First-principles data

LAK gives the platinum palladium cobalt silicide PtPdCo2Si4 (Pm, no. 6) (ε_[010] = -3%, uniaxial) a computed energy band gap of 0.00 eV. RPBE predicts that α-Ti (P63/mmc) has a lowest zone-center optical phonon frequency (negative if imaginary) of 122.7 cm⁻¹. GGA-PBEsol predicts that the titanium chromium aluminum carbide TiCrAlC (P-3m1, no. 164) (P3m1 atomic arrangement with 17% mixed pairs) has a density of 4.756 g/cc, an average nearest-neighbor distance of 2.192 Å, a lattice constant a of 2.926 Å and a unit-cell edge length c of 26.15 Å. Stillinger-Weber (force field) gives Cd5HgS5Se (P3m1, no. 156) an elastic stiffness c44 of 33.40 GPa, an isotropic Poisson ratio (VRH) of 0.251, an aggregate compressional wave velocity VP of 4.472 km s⁻¹, a transverse wave speed cT in a polycrystalline solid of 2.579 km s⁻¹ and a ΘD (elastic) of 290.3 K.